compound & case & functional & remark & result \\
\hline
Ga replacing Hf near the interface of an amorphous HfO2 layer on amorphous InGaZnO4 & at a depth of 5.9 Å in amorphous HfO2 from interface 2, 7-fold coordinated by O & HSE06 hybrid DFT & one site in one model; a metastable level; this method missed its lab check & Et − Ev (0/-1), a-InGaZnO4 1.08 eV; trap level (0/-1) below EC of a-InGaZnO4 1.54 eV; Et − Ev (0/-1), a-HfO2 0.71 eV; trap level (0/-1) below EC of a-HfO2 4.85 eV \\
Cu interstitial near the amorphous Al2O3/amorphous InGaZnO4 interface & depth of 1.2 Å in amorphous InGaZnO4 from interface 1, 4 O neighbor(s) in charge state +3, 3 O neighbor(s) in charge state +1 & r2SCAN meta-GGA & one site in one model; the glass itself may hold the carrier & Et − Ev (+2/+1), a-InGaZnO4 1.12 eV \\